{"compound": "amorphous Si47C30N17H6 at 2.497 g/cm³", "method": "r2SCAN+rVV10", "remark": "a learned potential made the glass", "Cahill–Pohl κ_min at room temperature [W/m-K]": 1.5, "glass-limit thermal conductivity from Cahill's formula for T ≫ ΘD [W/m-K]": 2.1, "P-wave velocity VP [km/s]": 9.20, "shear-wave velocity VS [km/s]": 5.87}
{"compound": "amorphous Ge13Te55Se32", "method": "r2SCAN+rVV10", "remark": "a learned potential made the glass; its conductivities tend to be high", "Cahill–Pohl κ_min at room temperature [W/m-K]": 0.23, "glass-limit thermal conductivity from Cahill's formula for T ≫ ΘD [W/m-K]": 0.23, "P-wave velocity VP [km/s]": 2.09, "shear-wave velocity VS [km/s]": 1.12}
{"compound": "non-crystalline As₃₅Ge₂₃In₁₀Se₃₂", "method": "r2SCAN+rVV10", "remark": "a learned potential made the glass; its conductivities tend to be high", "Cahill–Pohl κ_min at room temperature [W/m-K]": 0.36, "glass-limit thermal conductivity from Cahill's formula for T ≫ ΘD [W/m-K]": 0.37, "P-wave velocity VP [km/s]": 2.86, "shear-wave velocity VS [km/s]": 1.54}
{"compound": "non-crystalline Hf₀.₇Zr₀.₁₉Nb₀.₁₁O₂.₀₅₅", "method": "r2SCAN+rVV10", "remark": "a learned potential made the glass", "Cahill–Pohl κ_min at room temperature [W/m-K]": 0.92, "glass-limit thermal conductivity from Cahill's formula for T ≫ ΘD [W/m-K]": 1.0, "P-wave velocity VP [km/s]": 4.89, "shear-wave velocity VS [km/s]": 2.50}
{"compound": "non-crystalline Al₀.₆Ta₀.₄O₁.₉", "method": "r2SCAN+rVV10", "remark": "a learned potential made the glass", "Cahill–Pohl κ_min at room temperature [W/m-K]": 0.98, "glass-limit thermal conductivity from Cahill's formula for T ≫ ΘD [W/m-K]": 1.1, "P-wave velocity VP [km/s]": 5.11, "shear-wave velocity VS [km/s]": 2.82}
{"compound": "non-crystalline Zr₀.₅Ti₀.₃Pb₀.₂O₁.₈", "method": "r2SCAN+rVV10", "remark": "a learned potential made the glass", "Cahill–Pohl κ_min at room temperature [W/m-K]": 0.89, "glass-limit thermal conductivity from Cahill's formula for T ≫ ΘD [W/m-K]": 0.98, "P-wave velocity VP [km/s]": 4.90, "shear-wave velocity VS [km/s]": 2.56}
{"compound": "non-crystalline Sb₂₅Se₃₇Te₃₈", "method": "r2SCAN+rVV10", "remark": "a learned potential made the glass; its conductivities tend to be high", "Cahill–Pohl κ_min at room temperature [W/m-K]": 0.24, "glass-limit thermal conductivity from Cahill's formula for T ≫ ΘD [W/m-K]": 0.25, "P-wave velocity VP [km/s]": 2.22, "shear-wave velocity VS [km/s]": 1.18}
{"compound": "non-crystalline Ge₃₄Sb₃₄Te₃₂", "method": "r2SCAN+rVV10", "remark": "a learned potential made the glass; its conductivities tend to be high", "Cahill–Pohl κ_min at room temperature [W/m-K]": 0.32, "glass-limit thermal conductivity from Cahill's formula for T ≫ ΘD [W/m-K]": 0.33, "P-wave velocity VP [km/s]": 2.70, "shear-wave velocity VS [km/s]": 1.52}